First-principles data

Hf4ZrC5 (space group I4/m) by r2SCAN+rVV10 -> theoretical energy gap 0.0 eV
triclinic V2NiTe2O10 (space group P-1) by r2SCAN -> lowest Γ-point optical vibrational wavenumber 100 cm⁻¹
monoclinic SnMg2GeN4 (space group Pc) by HSE06 -> theoretical energy gap 3.0 eV
ScRh2Sn2 (space group Pmmn) by G₀W₀@r2SCAN -> G0W0 electron lifetime at 2 eV 11.3 fs, inelastic mean free path (IMFP) of 2 eV electrons from G₀W₀ 3.6 nm, inelastic mean free path (IMFP) of 5 eV electrons from G₀W₀ 1.1 nm, τ_h at 2 eV (G₀W₀) 8.2 fs, inelastic mean free path (IMFP) of 2 eV holes from G₀W₀ 1.5 nm
orthorhombic ZrCuKTe3 (space group Pnma) by r2SCAN -> crystallographic density D_x 5.32 g/cc, decomposition energy (negative if stable) -36 meV per atom, cohesive energy 3.83 eV per atom
Sc5SbS4 (space group Immm) by r2SCAN -> formation energy -1.8 eV per atom
trigonal AlMn3V2 (space group P-3m1) by r2SCAN -> formation energy -0.3 eV per atom
Nb2FeCo3 (space group P63/mmc) by r2SCAN -> formation energy -0.1 eV per atom